{"formula": "m-HfO₂", "case": "Si–Nb complex (Si_Hf–Nb_Hf), charge -1, spin 1, about C1 symmetry, nucleus: O with 3 Hf at 2.11 to 2.24 Å and 1 Nb at 2.22 Å, 2.22 Å from the atom with the most spin", "xc": "hybrid DFT (HSE06)", "principal ¹⁷O hyperfine value (smallest in size) [MHz]": -0.10, "principal ¹⁷O hyperfine value (middle in size) [MHz]": -2.10, "principal ¹⁷O hyperfine value (largest in size) [MHz]": 4.03, "core-polarization part of the isotropic ¹⁷O hyperfine coupling [MHz]": 1.44}